First-principles data

According to r2SCAN meta-GGA, F on C's site next to Sc on Si's site in 4H-SiC (P63mc) (4H polytype, charge 0, on the C site with 4 Si at 1.89 Å and the Si site with 4 C at 1.89 to 1.90 Å) (remark: such values missed their lab check; the frozen core may make Si's shifts 10 to 20% too large) has an initial-state Si 2p BE shift vs. pristine bulk (one atom at 2.5 Å from the defect center, lower-valued of 2 distinct environments there) of 0.15 eV, an initial-state chemical shift of the silicon 2p binding energy, referenced to the perfect lattice, for the atom with the higher value of 2 distinct kinds lying 2.5 Å from the centre of the defect of 0.79 eV, a Si 2p initial-state CLS (binding-energy scale, perfect-crystal reference) of one atom at a distance of 2.6 Å from the defect centre of 0.16 eV, an initial-state Si 2p BE shift vs. the perfect crystal (avg. of 2 atoms, 3.3 Å from defect center) of -0.11 eV and a Si 2p initial-state CLS (binding-energy scale, perfect-crystal reference) of one atom at a distance of 3.5 Å from the defect centre of -0.15 eV.